{"compound": "Ga4P2AsSb", "space_group": "Amm2, #38", "system": "uniaxially strained by -3% along [100]", "method": "DFT (PBE)", "energy relative to the unstrained cell [meV/atom]": 7.587, "uniaxial stress, positive in tension [GPa]": -3.450}
{"compound": "SiO2", "space_group": "Pna2_1, #33", "system": "uniaxially strained by +1.2% along [001]", "method": "Tersoff (force field)", "energy relative to the unstrained cell [meV/atom]": 0.659, "uniaxial stress, positive in tension [GPa]": 1.135}
{"compound": "SnS", "system": "sheet, +3% biaxial strain in its plane", "method": "DFT (PBE)", "energy relative to the unstrained cell [meV/atom]": 8.791, "mean in-plane stress, positive in tension [N/m]": 1.110}
{"compound": "ZnCdMg2O4", "space_group": "C2/m, #12", "system": "(100)-plane biaxial strain: +2%, cell clamped out of plane", "method": "DFT (PBEsol)", "remark": "doubtful", "energy relative to the unstrained cell [meV/atom]": 9.277}
{"compound": "Cr2WB3", "space_group": "Amm2, #38", "system": "-2% (001) biaxial strain", "method": "PET-OMat-S (machine-learned potential)", "energy relative to the unstrained cell [meV/atom]": 12.83, "mean in-plane stress, positive in tension [GPa]": -11.46}
{"compound": "rutile NiF2", "space_group": "P42/mnm", "system": "+1.6% uniaxial strain along [110]", "method": "PET-OMat-S (machine-learned potential)", "energy relative to the unstrained cell [meV/atom]": 1.583, "uniaxial stress, positive in tension [GPa]": 2.703}
{"compound": "AlGa3Sb4", "space_group": "R3m, #160", "system": "[0001]–[1-100] shear strain: +1.12%", "method": "DFT (PBE)", "energy relative to the unstrained cell [meV/atom]": 0.288, "shear stress [GPa]": 0.281}
{"compound": "CdPbTe2", "space_group": "R-3m, #166", "system": "+0.75% (0001) biaxial strain", "method": "DFT (PBEsol)", "energy relative to the unstrained cell [meV/atom]": 0.545, "mean in-plane stress, positive in tension [GPa]": 0.467}
{"compound": "Cu4ScY3", "space_group": "Im-3m, #229", "system": "+3% (001) biaxial strain", "method": "DFT (PBEsol)", "remark": "doubtful", "energy relative to the unstrained cell [meV/atom]": 12.88}
{"compound": "MgZn2O3", "space_group": "C2/m", "system": "+0.75% biaxial strain in the (001) plane", "method": "DFT (PBEsol)", "energy relative to the unstrained cell [meV/atom]": 1.028, "mean in-plane stress, positive in tension [GPa]": 2.516}
{"compound": "Fe3Y", "space_group": "R-3m, #166", "system": "(0001)-plane biaxial strain: +1.6%, cell clamped out of plane", "method": "MACE-MPA-0 (machine-learned potential)", "energy relative to the unstrained cell [meV/atom]": 5.780, "mean in-plane stress, positive in tension [GPa]": 3.663}
{"compound": "Bi3SbSe3Te3", "space_group": "Cm", "system": "+3% biaxial strain in the (001) plane", "method": "r2SCAN meta-GGA", "energy relative to the unstrained cell [meV/atom]": 6.945, "mean in-plane stress, positive in tension [GPa]": 1.083}